First-principles data

Formula	Space group	Theory	Result
tetragonal barium peroxide	-	r2SCAN	mean on-site interatomic force constant (IFC) for Ba 101 N/m; mean on-site interatomic force constant (IFC) for O 165 N/m
Nb3Sb2Te5	I-43m	r2SCAN	mean on-site interatomic force constant (IFC) for Nb 235 N/m; mean on-site interatomic force constant (IFC) for Sb 143 N/m; mean on-site interatomic force constant (IFC) for Te 138 N/m
Zn3Ga2Cr12S24	I-4m2	r2SCAN	mean on-site interatomic force constant (IFC) for Zn 106 N/m; mean on-site interatomic force constant (IFC) for Ga 164 N/m; mean on-site interatomic force constant (IFC) for Cr 198 N/m; mean on-site interatomic force constant (IFC) for S 158 N/m
YWN3	Pm	r2SCAN	mean on-site interatomic force constant (IFC) for Y 226 N/m; mean on-site interatomic force constant (IFC) for W 632 N/m; mean on-site interatomic force constant (IFC) for N 276 N/m
ZrO2	Pca21	r2SCAN	mean on-site interatomic force constant (IFC) for Zr 338 N/m; mean on-site interatomic force constant (IFC) for O 211 N/m
CaRhTeO6	P312	r2SCAN	mean on-site interatomic force constant (IFC) for Ca 100 N/m; mean on-site interatomic force constant (IFC) for Rh 602 N/m; mean on-site interatomic force constant (IFC) for Te 638 N/m; mean on-site interatomic force constant (IFC) for O 229 N/m
Ag3CuF7	Cm	r2SCAN	mean on-site interatomic force constant (IFC) for Ag 104 N/m; mean on-site interatomic force constant (IFC) for Cu 316 N/m; mean on-site interatomic force constant (IFC) for F 84 N/m
As2SeS2	P2_1/c	r²SCAN+rVV10	mean on-site interatomic force constant (IFC) for As 163 N/m; mean on-site interatomic force constant (IFC) for Se 113 N/m; mean on-site interatomic force constant (IFC) for S 126 N/m
Na2ZrSe3	C2/m	r2SCAN	mean on-site interatomic force constant (IFC) for Na 33 N/m; mean on-site interatomic force constant (IFC) for Zr 129 N/m; mean on-site interatomic force constant (IFC) for Se 95 N/m
aluminum selenide (Al2Se3)	Cc	r²SCAN+rVV10	mean on-site interatomic force constant (IFC) for Al 174 N/m; mean on-site interatomic force constant (IFC) for Se 139 N/m
lithium zinc silicate (Li2ZnSiO4)	P2_1/c	r2SCAN	mean on-site interatomic force constant (IFC) for Li 78 N/m; mean on-site interatomic force constant (IFC) for Zn 196 N/m; mean on-site interatomic force constant (IFC) for Si 731 N/m; mean on-site interatomic force constant (IFC) for O 291 N/m
ZnBe2Te3	Cc	r2SCAN	mean on-site interatomic force constant (IFC) for Zn 94 N/m; mean on-site interatomic force constant (IFC) for Be 97 N/m; mean on-site interatomic force constant (IFC) for Te 136 N/m
Cu3NbTeSe3	R3m	r2SCAN	mean on-site interatomic force constant (IFC) for Cu 75 N/m; mean on-site interatomic force constant (IFC) for Nb 331 N/m; mean on-site interatomic force constant (IFC) for Te 138 N/m; mean on-site interatomic force constant (IFC) for Se 144 N/m
SrScSi4N7	P6_3mc	r2SCAN	mean on-site interatomic force constant (IFC) for Sr 86 N/m; mean on-site interatomic force constant (IFC) for Sc 236 N/m; mean on-site interatomic force constant (IFC) for Si 555 N/m; mean on-site interatomic force constant (IFC) for N 371 N/m
Cd4OF6	P4_2/nmc	r2SCAN	mean on-site interatomic force constant (IFC) for Cd 154 N/m; mean on-site interatomic force constant (IFC) for O 181 N/m; mean on-site interatomic force constant (IFC) for F 85 N/m
C4H8BNaO4	C2/c	r²SCAN+rVV10	mean on-site interatomic force constant (IFC) for Na 57 N/m; mean on-site interatomic force constant (IFC) for H 225 N/m; mean on-site interatomic force constant (IFC) for B 544 N/m; mean on-site interatomic force constant (IFC) for C 799 N/m; mean on-site interatomic force constant (IFC) for O 407 N/m
HoMoO4F	P2_1/c	r2SCAN	mean on-site interatomic force constant (IFC) for Ho 224 N/m; mean on-site interatomic force constant (IFC) for Mo 945 N/m; mean on-site interatomic force constant (IFC) for O 266 N/m; mean on-site interatomic force constant (IFC) for F 108 N/m
ramsdellite manganese dioxide	Pnma	r²SCAN+U	mean on-site interatomic force constant (IFC) for Mn 454 N/m; mean on-site interatomic force constant (IFC) for O 261 N/m
Zn3(AsO4)2·4H2O	P-1	r2SCAN	mean on-site interatomic force constant (IFC) for Zn 169 N/m; mean on-site interatomic force constant (IFC) for H 258 N/m; mean on-site interatomic force constant (IFC) for As 791 N/m; mean on-site interatomic force constant (IFC) for O 365 N/m
V6Ni16Si7	Fm-3m	r2SCAN	mean on-site interatomic force constant (IFC) for V 97 N/m; mean on-site interatomic force constant (IFC) for Ni 193 N/m; mean on-site interatomic force constant (IFC) for Si 217 N/m
K6CuSi2O8	P-1	r2SCAN	mean on-site interatomic force constant (IFC) for K 47 N/m; mean on-site interatomic force constant (IFC) for Cu 245 N/m; mean on-site interatomic force constant (IFC) for Si 710 N/m; mean on-site interatomic force constant (IFC) for O 240 N/m
Ba6As3O	Cmc2_1	r²SCAN+rVV10	mean on-site interatomic force constant (IFC) for Ba 60 N/m; mean on-site interatomic force constant (IFC) for As 56 N/m; mean on-site interatomic force constant (IFC) for O 70 N/m
PbCdOCl2	P2_1/c	r2SCAN	mean on-site interatomic force constant (IFC) for Pb 109 N/m; mean on-site interatomic force constant (IFC) for Cd 119 N/m; mean on-site interatomic force constant (IFC) for O 148 N/m; mean on-site interatomic force constant (IFC) for Cl 52 N/m
monoclinic Sr2ScSbO6	-	r2SCAN	mean on-site interatomic force constant (IFC) for Sr 105 N/m; mean on-site interatomic force constant (IFC) for Sc 267 N/m; mean on-site interatomic force constant (IFC) for Sb 616 N/m; mean on-site interatomic force constant (IFC) for O 192 N/m
potassium lead hexanitronickelate(II) (K2PbNi(NO2)6)	Fm-3	r²SCAN+U	mean on-site interatomic force constant (IFC) for K 15 N/m; mean on-site interatomic force constant (IFC) for Pb 90 N/m; mean on-site interatomic force constant (IFC) for Ni 205 N/m; mean on-site interatomic force constant (IFC) for N 683 N/m; mean on-site interatomic force constant (IFC) for O 358 N/m
ZnAl2Te2Se2	C2	r²SCAN+rVV10	mean on-site interatomic force constant (IFC) for Zn 85 N/m; mean on-site interatomic force constant (IFC) for Al 155 N/m; mean on-site interatomic force constant (IFC) for Te 126 N/m; mean on-site interatomic force constant (IFC) for Se 125 N/m
magnesium carbonate (MgCO3)	P321	r2SCAN	mean on-site interatomic force constant (IFC) for Mg 146 N/m; mean on-site interatomic force constant (IFC) for C 937 N/m; mean on-site interatomic force constant (IFC) for O 420 N/m
La2SiO5	P21/c	r2SCAN	mean on-site interatomic force constant (IFC) for La 190 N/m; mean on-site interatomic force constant (IFC) for Si 687 N/m; mean on-site interatomic force constant (IFC) for O 228 N/m
baddeleyite-type TiO2	P21/c	r2SCAN	mean on-site interatomic force constant (IFC) for Ti 339 N/m; mean on-site interatomic force constant (IFC) for O 234 N/m
PtN2	Pa-3	r2SCAN	mean on-site interatomic force constant (IFC) for Pt 632 N/m; mean on-site interatomic force constant (IFC) for N 430 N/m
Cs4SrI6	R-3c	r²SCAN+rVV10	mean on-site interatomic force constant (IFC) for Cs 23 N/m; mean on-site interatomic force constant (IFC) for Sr 69 N/m; mean on-site interatomic force constant (IFC) for I 30 N/m
InCrF6	R-3	r²SCAN+U	mean on-site interatomic force constant (IFC) for In 334 N/m; mean on-site interatomic force constant (IFC) for Cr 451 N/m; mean on-site interatomic force constant (IFC) for F 141 N/m